An ordered monolayer of the thiol C18H38S (R-SH → RS* + H*, R = octadecyl, H* on a surface anion) on pristine (0001) face of the α polymorph of Al2O3 (2.56 molecules per nm², 1 per cell) was studied in optB88-vdW on rev-vdW-DF2 geometries (remark: this kind of calculation missed its lab check; such changes were mostly too negative), where its change in work function on coating (the step in the vacuum level, with no band bending) equals 0.83 eV.

An ordered monolayer of the phosphonic acid C6H7O3P (R-PO(OH)2 → RPO3H* + H*, R = phenyl, H* on a surface anion) on bare (010) facet of the β polymorph of Ga2O3 (1.46 molecules per nm², 1 per cell) was studied in optB88-vdW on rev-vdW-DF2 geometries (remark: this kind of calculation missed its lab check; such changes were mostly too negative; protons moved, so the layer isn't quite the equation's product), where its change in work function on coating (the step in the vacuum level, with no band bending) equals 0.69 eV.

An ordered monolayer of the carboxylic acid C13H10O2 (R-COOH → RCOO* + H*, R = biphenyl-4-yl, H* on a surface anion) on bare rutile TiO2(110) (2.61 molecules per nm², 1 per cell) was studied in BEEF-vdW on rev-vdW-DF2 geometries (remark: this kind of calculation missed its lab check; sensitive to the slab's thickness; such changes were mostly too negative), where its change in work function on coating (the step in the vacuum level, with no band bending) equals -1.38 eV.

An ordered monolayer of the amine C8H19N (R-NH2 → RNH2*, R = octyl) on bare ZrN(100) (3.18 molecules per nm², 1 per cell) was studied in optB88-vdW on rev-vdW-DF2 geometries (remark: this kind of calculation missed its lab check; such changes were mostly too negative; noisy by about 0.05 eV; its size may be too small, as electrons can leak through the layer), where its change in work function on coating equals -1.01 eV.

Within rev-vdW-DF2, an ordered monolayer of the alcohol C4H10O (R-OH → RO* + ½ H2, R = butyl) on (110) face of bare molybdenum (4.77 molecules per nm², 1 per cell) (remark: this kind of calculation missed its lab check; such changes were mostly too negative) is found to have a change in work function on coating of -2.12 eV.

Within rev-vdW-DF2, an ordered monolayer of the thiol C18H38S (R-SH → RS* + H*, R = octadecyl, H* on a surface anion) on bare hexagonal La2O3(0001) (3.74 molecules per nm², 2 per cell) (remark: this kind of calculation missed its lab check; such changes were mostly too negative; includes a rearrangement of the surface) is found to have a change in work function on coating (the step in the vacuum level, with no band bending) of -0.47 eV.

Within BEEF-vdW on rev-vdW-DF2 geometries, an ordered monolayer of the phosphonic acid C8H19O3P (R-PO(OH)2 → RPO3H* + H*, R = octyl, H* on a surface anion) on rutile GeO2, clean (110) surface (2.8 molecules per nm², 1 per cell) (remark: this kind of calculation missed its lab check; sensitive to the slab's thickness; such changes were mostly too negative) is found to have a change in work function on coating (the step in the vacuum level, with no band bending) of -2.33 eV.

Within optB88-vdW on rev-vdW-DF2 geometries, an ordered monolayer of the thiol C12H10S (R-SH → RS* + H*, R = biphenyl-4-yl, H* on a surface anion) on rutile SnO2, clean (110) surface (4.66 molecules per nm², 2 per cell) (remark: this kind of calculation missed its lab check; sensitive to the slab's thickness; such changes were mostly too negative; may be far off, as the layer closes the slab's gap) is found to have a change in work function on coating (the step in the vacuum level, with no band bending) of -2.38 eV.

An ordered monolayer of the alkyne C20H38 (R-C≡CH → RCC* + ½ H2, R = octadecyl) on (0001) face of bare cobalt (5.44 molecules per nm², 2 per cell) was studied in r²SCAN+rVV10 on rev-vdW-DF2 geometries (remark: this kind of calculation missed its lab check; such changes were mostly too negative), where its change in work function on coating equals -1.48 eV.

Within rev-vdW-DF2, an ordered monolayer of the carboxylic acid C13H23F3O2 (R-COOH → RCOO* + ½ H2, R = 12,12,12-trifluorododecyl) on (110) face of bare tantalum (4.35 molecules per nm², 1 per cell) (remark: this kind of calculation missed its lab check; such changes were mostly too negative; a carboxylate has bent over, and binds through its carbon too) is found to have a change in work function on coating of -0.34 eV.

Within optB88-vdW on rev-vdW-DF2 geometries, an ordered monolayer of the carboxylic acid C5H10O2 (R-COOH → RCOO* + ½ H2, R = butyl) on bare Pt(111) (5 molecules per nm², 1 per cell) (remark: this kind of calculation missed its lab check; such changes were mostly too negative; noisy by about 0.05 eV) is found to have a change in work function on coating of -2.16 eV.

Within r²SCAN+rVV10 on rev-vdW-DF2 geometries, an ordered monolayer of the phosphonic acid C6H2F5O3P (R-PO(OH)2 → RPO3H* + ½ H2, R = pentafluorophenyl) on (0001) face of bare ruthenium (2.65 molecules per nm², 1 per cell) (remark: this kind of calculation missed its lab check; such changes were mostly too negative) is found to have a change in work function on coating of -0.80 eV.

Within rev-vdW-DF2, an ordered monolayer of the amine C4H11N (R-NH2 → RNH2*, R = butyl) on pristine (110) face of RuO2 (5.1 molecules per nm², 2 per cell) (remark: this kind of calculation missed its lab check; r2SCAN+rVV10's magnetism here may be an artefact; such changes were mostly too negative; without spin, though the layer may be magnetic) is found to have a change in work function on coating of -2.83 eV.

An ordered monolayer of the carboxylic acid C13H23F3O2 (R-COOH → RCOO* + H*, R = 12,12,12-trifluorododecyl, H* on a surface anion) on adsorbate-free monoclinic HfO2(001) surface (2.53 molecules per nm², 2 per cell) was studied in optB88-vdW on rev-vdW-DF2 geometries (remark: this kind of calculation missed its lab check; such changes were mostly too negative; the surface may rebuild to a lower form; includes a rearrangement of the surface), where its change in work function on coating (the step in the vacuum level, with no band bending) equals -0.64 eV.

An ordered monolayer of the phosphonic acid C4H11O3P (R-PO(OH)2 → RPO3H* + ½ H2, R = butyl) on bare Al(111) (3.63 molecules per nm², 1 per cell) was studied in BEEF-vdW on rev-vdW-DF2 geometries (remark: this kind of calculation missed its lab check; such changes were mostly too negative; a thicker slab binds a little more weakly), where its change in work function on coating equals -1.64 eV.

Within rev-vdW-DF2, an ordered monolayer of the phosphonic acid C8H19O3P (R-PO(OH)2 → RPO3H* + ½ H2, R = octyl) on (0001) face of bare titanium (3.85 molecules per nm², 2 per cell) (remark: this kind of calculation missed its lab check; r2SCAN+rVV10's magnetism here may be an artefact; such changes were mostly too negative; a packing with broken molecules is lower, so the layer may not last; without spin, though the layer may be magnetic) is found to have a change in work function on coating of -2.07 eV.